Calculated properties

According to hybrid DFT (HSE06), a S dopant on a N site (SN) (site 2 of 6) in Ti$_{3}$Hf$_{4}$CN$_{6}$ in #160 (5.56% S) has an average DOS within approximately ±0.4 eV of the Fermi level of 0.276 states/eV per atom.

At the PET-OMAD-S (machine-learned potential) level, AgTaSe2S in Cmc21 shows a bulk modulus of 81 GPa.

According to DFT (r2SCAN), a neutral Ni vacancy defect (VNi) (next to 5 Al, 3 Hf and 6 Ni) in Al$_{3}$Ni$_{4}$Hf in #166 (32-atom cell, from the pure elements) has an E$_{form}$ of 0.9 eV.

At the DFT-PBEsol level, the (001) face of Ni$_{6}$Pt$_{2}$Fe in #12 (14.4 Å film) shows a magnetization M of 0.8 μ_B/atom.

At the DFT (r2SCAN) level, a neutral interstitial H atom ($\mathrm{H_{i}}$) in PtNb in #123 (32-atom cell) shows a largest host-atom relaxation distance of 0.047 angstrom.

According to r2SCAN+rVV10, AgCoCl3 in Cmc21 (remark: not the ground state) has a m$_{e}$* of 4.21 m₀.

According to MACE-MPA-0 (machine-learned potential), the (100) face of Au$_{4}$Si in #20 (11.7 Å film) (remark: doubtful) has a specific surface energy of 0.8 J m⁻².

At the HSE03 level, the (11$\bar{2}$0) face of WTa$_{2}$ZrC$_{4}$ in #160 (7.9 Å film) shows an average DOS within approximately ±0.2 eV of the Fermi level of 0.340 states/eV per atom.

According to DFT (r2SCAN), Pd9Al2Bi in P4/mmm has a lattice parameter a of 3.966 angstrom and a lattice constant c of 11.75 angstrom.

According to PET-OMat-S (machine-learned potential), ZrTi2In5 in I4/mmm has a lowest optical phonon frequency at Γ (imaginary shown as negative) of 77.68 cm-1.

At the PBEsol+SOC level, the (110) face of CdDy in #221 (5.3 Å film) shows a work function Φ of 3.4 eV.

At the hybrid DFT (HSE06) level, the (100) face of Nb$_{2}$MgS$_{4}$ in #58 (5.7 Å film) shows a conduction band minimum below the vacuum level of 3.6 eV.

According to DFT-PBEsol, a neutral Zr vacancy defect (VZr) (site 1 of 3) in Cu$_{3}$Zr$_{5}$ in #123 (32-atom cell) has an average DOS within approximately ±0.4 eV of the Fermi level of 0.856 states/eV per atom.

According to r2SCAN+D3(BJ)+SOC, P substituting for Se in Cd2ZnSeTe2 in Cm (1 in 6) (remark: doubtful: it includes the strain energy of another functional's geometry) has a substitutional energy of 1.8 eV.

According to BEEF-vdW, a Sc dopant on a Hf site (ScHf) in ordered Hf$_{0.25}$Zr$_{0.75}$Bi in #59 (1 in 4) has an average DOS within approximately ±0.4 eV of the Fermi level of 0.603 states/eV per atom.

At the DFT-PBEsol level, Al$_{6}$Ni$_{2}$Co$_{3}$Rh in #12 shows an average DOS within approximately ±0.4 eV of the Fermi level of 0.515 states/eV per atom, a near-E$_{F}$ spin polarization of 6.01 % and a max. atomic spin moment m$_{s}$ of 0.389 μ_B.